DFT results

near-interface In_Hf in an a-HfO₂/a-In₂O₃ stack, a-HfO₂ side, 5.4 Å from interface 1, site with 7 O nearest neighbors
functional: HISS
remark: one site in one model; shallow levels aren't counted; includes a wider rearrangement of the stack
stable charge state q at E_F = E_V (amorphous In₂O₃): 1 e
defect charge state with the Fermi level at the conduction band edge of amorphous In₂O₃: -1 e